{"compound": "Cs₂Na₂TiTe₄", "space_group": "C222", "method": "hybrid DFT (HSE06)", "calculated E_g (direct) [eV]": 2.211, "reciprocal of the direction-averaged inverse hole effective mass [m0]": 0.915}
{"compound": "HAlO₂", "space_group": "R3m", "method": "DSH", "calculated E_g (direct) [eV]": 9.597}
{"compound": "CdIn₂PbCl₆", "space_group": "R3", "method": "DD-r2SCANH", "calculated E_g (direct) [eV]": 4.707}
{"compound": "BSe (boron monoselenide)", "space_group": "R3m", "system": "with the lattice vectors of BS", "method": "GW (G0W0@r2SCAN)", "calculated E_g (direct) [eV]": 4.838}
{"compound": "MgCdO2", "space_group": "R3m", "system": "+3.6% biaxial strain in the (0001) plane, other dimensions held", "method": "HLE17", "calculated E_g (direct) [eV]": 1.902}
{"compound": "anatase titanium(IV) oxide", "system": "biaxially strained by -2% in the (100) plane", "method": "GFN1-xTB (tight binding)", "calculated E_g (direct) [eV]": 1.650, "observed": "unstrained TiO2 (anatase, I41/amd): smallest direct gap = 3.5 eV"}
{"compound": "YSH", "space_group": "P63/mmc", "system": "+2% biaxial strain in the (11-20) plane, other dimensions held", "method": "DFT (PBEsol)", "calculated E_g (direct) [eV]": 1.867}
{"compound": "Ga5P3As2", "space_group": "Imm2", "system": "on the lattice of In5P3As2", "method": "MVS", "calculated E_g (direct) [eV]": 0.838, "observed": "GaP0.6As0.4 (alloy, F-43m): smallest direct gap = 2.16 eV (polycrystal, 1e+17 carriers per cm³, 300 K, electroreflectance)"}
{"compound": "BaScLiSSe₂", "space_group": "Cmcm", "system": "biaxially strained by -1% in the (100) plane", "method": "HISS", "calculated E_g (direct) [eV]": 2.769, "ΔE vs. the undeformed cell [meV atom⁻¹]": 1.676, "mean in-plane stress (negative in compression) [GPa]": -1.169}
{"compound": "Al₂PSb", "space_group": "R3m", "method": "DFT (PBEsol)", "calculated E_g (direct) [eV]": 0.396}
{"compound": "GeSi₅N₈", "space_group": "F4̄3m", "system": "under 4 GPa", "method": "DFT (PBEsol)", "calculated E_g (direct) [eV]": 3.513}
{"compound": "Mg₃Hg₂O₅", "space_group": "Immm", "method": "hybrid DFT (HSE06)", "calculated E_g (direct) [eV]": 1.113}